Computed values

Q: What does r2SCAN+rVV10 give for the (001) KNaHgSn surface [P21/m]?
A: The surface energy per unit area is 0.39 J/m^2.

Task: estimate the DFT-r2SCAN result for the (111) Co6PdPt surface [Fm-3m].
Answer: surface energy per unit area 2.01 J/m^2

Q: What does DFT-r2SCAN give for the (010) ZrFe2Co6Al3 surface [Immm]?
A: The surface energy per unit area is 2.23 J/m^2.

Q: What does r2SCAN+U give for the (110) CrTc2O2F7 surface [C2] (remark: may be polar)?
A: The surface energy per unit area is 1.05 J/m^2.

Task: estimate the DFT-r2SCAN result for the (112) Mn4Ge surface [C2/m].
Answer: surface energy per unit area 1.12 J/m^2

Q: What does r2SCAN+rVV10 give for the (112) Ba2As surface [I4/mmm]?
A: The surface energy per unit area is 0.58 J/m^2.

Q: What does DFT-r2SCAN give for the (11-20) Zn2AuInO4 surface [P63/mmc]?
A: The surface energy per unit area is 1.10 J/m^2.

Q: What does DFT-r2SCAN give for the (10-12) TaFe2 surface [P63/mmc]?
A: The surface energy per unit area is 3.03 J/m^2.

Task: estimate the DFT-r2SCAN result for the (001) KLa4AlTi2O12 surface [P4/mmm] (remark: may be polar).
Answer: surface energy per unit area 1.70 J/m^2

Q: What does DFT-r2SCAN give for the (102) Mn4CoGa surface [P42/mmc]?
A: The surface energy per unit area is 1.89 J/m^2.

Q: What does DFT-r2SCAN give for the (30-32) Ba2Sr3Si7 surface [P-62m]?
A: The surface energy per unit area is 0.66 J/m^2.

Task: estimate the DFT-r2SCAN result for the (001) TaRhCu surface [I4mm].
Answer: surface energy per unit area 2.34 J/m^2

Task: estimate the DFT-r2SCAN result for the (120) FeNi2Ge3 surface [Pnma].
Answer: surface energy per unit area 1.55 J/m^2

Task: estimate the DFT-r2SCAN result for the (211) surface of YCo4Si2 [P42/mnm].
Answer: surface energy per unit area 1.77 J/m^2

Task: estimate the DFT-r2SCAN result for the (103) BaAu2O2 surface [I41/amd].
Answer: surface energy per unit area 0.59 J/m^2

Q: What does DFT-r2SCAN give for the (100) surface of antiperovskite Mn3CuN [Pm-3m]?
A: The surface energy per unit area is 1.56 J/m^2.

Task: estimate the r2SCAN+rVV10 result for the (100) surface of NdTh2Sb3Te [Cc].
Answer: surface energy per unit area 1.00 J/m^2

Q: What does r2SCAN+rVV10 give for the (10-14) La3Th9Sb13Te3 surface [R3]?
A: The surface energy per unit area is 1.04 J/m^2.

Task: estimate the DFT-r2SCAN result for the (111) LiFeSiO4 surface [C2221] (remark: may be polar).
Answer: surface energy per unit area 1.13 J/m^2

Task: estimate the DFT-r2SCAN result for the (001) Ba2TiVO6 surface [I41/amd] (remark: may be polar).
Answer: surface energy per unit area 1.09 J/m^2

Q: What does DFT-PBEsol give for the (123) Nb8V10Sn5SbH2 surface [Pmmm]?
A: The surface energy per unit area is 1.96 J/m^2.

Q: What does DFT-r2SCAN give for the (11-20) GdFe3B2 surface [P6/mmm] (remark: perhaps lowered by a distortion)?
A: The surface energy per unit area is 1.83 J/m^2.

Q: What does DFT-r2SCAN give for the (100) surface plane of chondrodite (Mg5Si2O8F2)?
A: The surface energy per unit area is 1.30 J/m^2.

Task: estimate the r2SCAN+rVV10 result for the (001) ordered Hg0.25Zn0.75Se surface [I-42m].
Answer: surface energy per unit area 0.53 J/m^2